DFT results

* α-cristobalite SiO2(101) with 4.9 single silanols per nm², band of the O-H stretch of OH bonded to Si and Zr (one mode per cell) at the reacting site before the step Zr-O-H* + HfCl4 → Zr-O-HfCl3* + HCl (earlier: ZrCl4 binds at O-H and loses Cl as HCl, then H2O replaces the grafted group's Cl with OH, releasing HCl (three times)), 1.6 nm² cell: DFT (PBEsol) (remark: not checked against measurements; rough, from few k-points) in-plane infrared intensity I_x + I_y per cell 160 km/mol
* zero-bias junction of w-Al₀.₆₇Sc₀.₃₃N(0001) with Ti-terminated TiN(111) on both sides, 8 cation planes thick, ordered alloy with zigzag chains of the rarer cation, rock-salt TiN strained to fit the film, abrupt single-domain model, polarized from bottom to top, with one N vacancy in the outermost layer at the bottom interface, one per 55 Å², neutral cell: r²SCAN+rVV10 (remark: not checked against measurements; the electrode is strained by up to 5.6%) defect formation energy of the vacancy (chemical potential from N₂ at 0 K, no correction applied) 3.50 eV, defect-to-bottom-electrode electron transfer (Bader, electrode atoms only) 0.15, electrons transferred from defect to top-electrode atoms (Bader) -0.01
* hexagonal titanium silicide Ti₅Si₃ (P6₃/mcm), structure type Mn₅Si₃, tensile axis ∥ [0001], other σ_ij = 0: DFT (PBEsol) (remark: past the first instability in r2SCAN) true tensile stress σ at ε = 25% 25.8 GPa, true tensile stress σ at ε = 27.5% 24.7 GPa
* β-Si3N4(0001) with 6.0 NH2 and 6.0 NH per nm², reaction N-HfCl3* + NH3 → N-HfCl2(NH2)* + HCl (co-reactant's ligand exchange; following N-H* + HfCl4 → N-HfCl3* + HCl; the grafted Hf is bonded to one N and three NH2 of the surface), 1.50 nm² cell: ωB97M-V//r²SCAN+rVV10 (remark: r2SCAN+rVV10 missed its lab check on barriers) activation energy (largest minimum-to-saddle rise) 1.34 eV
* decomposition of surface-bound SiHCl₃ to surface-bound SiHCl₂ and Cl on Si-terminated TaSi₂(101̄2) bearing an Cl precoverage of 7.9 per nm², periodic surface cell of 1.53 square nanometres: r²SCAN+rVV10//rev-vdW-DF2 (remark: the same calculation in rev-vdW-DF2 missed its lab check on clean surfaces' barriers; the surface itself rearranges; the layer rearranges into a lower form than its reference; the layer has a lower arrangement that the search missed; counts from the reactant's rearranged layer; the top may be too high, as its layer is in a higher form than the reactant's; may include a further rebuilding of the surface) energy barrier for the surface reaction from the adsorbed initial state 2.25 eV
* Ge, nearest-neighbor Vac_Ge–P_Ge pair, ground-state configuration in each charge state: DFT (r2SCAN) (remark: the spin is unsure) (0/-) defect level above the top of the valence band 0.05 eV, pressure coefficient of the energy separation from the VBM up to the (0/-1) level 0 meV/GPa, rate of change with pressure of E_C − E_T for the (0/-1) level 46 meV/GPa
* zinc oxide ZnO, Au_Zn, charge state -1, Au relaxed off-center: r²SCAN + T-matrix (remark: not checked against measurements; the defect's scattering is probably a little low; a charged defect's resonance can depend on the cell's size) minimum resonant phonon-scattering frequency, sharp or broad, from the phase shifts δ(ω) 1.5 THz
* cyclo[CH(SiH₃)CHCHCHCH] on the Mo/Si-terminated tetragonal MoSi₂(110) surface: optB88-vdW//rev-vdW-DF2 (remark: the same calculation in rev-vdW-DF2 missed its lab check; some starts fell apart, so it may be short-lived) binding energy to the surface (negative if bound) -2.24 eV, E_form (ref. SiH₄(g), CH₄(g), H₂(g)) 3.72 eV
* the reaction MoH2Cp2(g) + 2/3 CH3OH(g) → Mo(s) + 10/3 CH3CCH(g) + 2/3 HCHO(g): ωB97M-V with measured sublimation enthalpies (remark: this method missed its lab check) Δ_rH(298 K) 4.03 eV
* amorphous In-Zn mixed oxide with a molar In-to-Zn ratio of 5:1, O atom (bonded to 3 In; 3.06 Å from the defect) at interstitial H (charge -1; as H on metal; nearest metals In at 1.8 Å, In at 2.2 Å, In at 2.8 Å, In at 3.0 Å and In at 3.3 Å): DFT (r2SCAN) (remark: not checked against measurements; a learned potential made the glass; the structure isn't a minimum in HSE06; usually not the lowest form at this charge; without the cell's charged background, about 0.2 eV higher per unit of positive charge; with the core hole its sign may differ) initial-state ΔBE(O 1s) vs. the O mean in the defect-free film -0.41 eV, ΔE_B(O 1s, initial state) with respect to the same site in the defect-free cell -0.04 eV
* 2 × 1 H-covered (001) surface of cubic 3C-SiC, reaction SiCl2(g) + H* → SiHCl2* (insertion in a surface bond) at a surface Si atom, 1.52 nm² simulation cell: transition-state theory on r²SCAN+rVV10 (remark: not checked against measurements) lg(r/s⁻¹) per free surface site, gas → TS, 1 Torr, 1100 °C 1.0, lg(r/s⁻¹) per free surface site, gas → TS, 1 Torr, 1350 °C 1.2, lg(r/s⁻¹) per free surface site, gas → TS, 1 Torr, 1600 °C 1.4, log10 k_ads→TS (k in s⁻¹) at 1100 °C 10.1, log10 k_ads→TS (k in s⁻¹) at 1350 °C 10.4
* reaction IrCp(CO)2* → Ir(cyclo[CCHCHCHCH])(CO)2* + H* on Ir(211) precovered with 7.7 NH per nm², periodic surface cell of 1.82 square nanometres: optB88-vdW//rev-vdW-DF2 (remark: the same calculation in rev-vdW-DF2 missed its lab check on clean surfaces' barriers) energy barrier for the surface reaction from the adsorbed initial state 0.88 eV, transition-state energy relative to the gas-phase reactant -1.86 eV, ΔΔE_TS (covered − clean, each vs. gas phase) 2.17 eV
* aqueous [WO2F2(OH)2]³⁻, octahedral, doublet: ωB97M-V/SMD//B3LYP-D4 with no outer waters lowest W–F bond order (Wiberg) 0.34, largest W–F Wiberg bond order 0.36, min. WBI(W=O) 1.25, highest W–oxo Wiberg bond order 1.43, Wiberg index W_W–OH 0.53
* wurtzite GaN (P63mc), As on N's site next to B on Ga's site, charge +1, Cs symmetry, local vibrational mode: the 2nd highest of 7: HSE06 at r²SCAN's lattice wave number within the harmonic approximation 846 cm⁻¹
* Si, nearest-neighbor Te_Si–Se_Si pair, M_tot = 0 μ_B at q = +2, M_tot = 1 μ_B at q = +1: hybrid DFT (HSE06) (remark: such values missed their lab check) free-to-bound emission linewidth at 0 K (electron capture in charge state +2) 0.06 eV, emission bandwidth at 0 K for hole capture by a center of charge +1 0.06 eV
* stepped Ni(100) surface with a single Co adatom at a close-packed step: r²SCAN+rVV10 step-foot site energy referenced to the terrace -0.332 eV